compound  symmetry  case  method  remark  E_f [eV]
BST50  R3m, No. 160  neutral titanium vacancy (V(Ti)) (site 1 of 2), 30 atoms per supercell, pure elements as reference  r2SCAN meta-GGA  doubtful: it includes the strain energy of another functional's geometry  15.3
BCT-zinc(II) oxide  -  neutral interstitial lithium atom (Liᵢ), in-plane strain: +3% biaxial, plane: (001), cell size: 32 atoms, μ_O at the O-rich limit  PBE+D3  doubtful: it includes the strain energy of another functional's geometry  -0.9